Computed values

- Sc2RuGeSi (C2/m): r²SCAN+rVV10 volume 17.3 Å³/atom
- Y3Te2 (C2/m, monoclinic): r²SCAN+rVV10 shear modulus 25 GPa, Young's modulus 66 GPa
- Ca2CrWO6(010) surface (P2_1/c, monoclinic): r²SCAN ionization energy 4.44 eV
- Bi2ZrO5 (Pnma), (011) surface: r²SCAN ionization energy 5.47 eV
- K4BaI6 (R-3c, rhombohedral): r²SCAN+rVV10 formation energy -1.73 eV/atom
- LiGeSbSe3 (P3m1): r²SCAN+rVV10 calculated band gap 0.78 eV
- Zr5ZnSb3(0001) surface (P6_3/mcm, hexagonal): r²SCAN work function 3.27 eV
- Zn3Mn9O16 (P-4m2): r²SCAN+U volume 10.9 Å³/atom
- Gd3Ir2In4 (P-6, hexagonal): r²SCAN formation energy -0.73 eV/atom
- Sc5Si3 (P63/mcm): r²SCAN+rVV10 net magnetic moment 0.00 μB/atom
- CuAl3As2Se2 (P-4m2): r²SCAN density 4.23 g/cm³, energy above competing phases 10 meV/atom, cohesive energy 3.87 eV/atom
- Mg2BiN (P6_3/mmc, hexagonal): r²SCAN net magnetic moment 0.00 μB/atom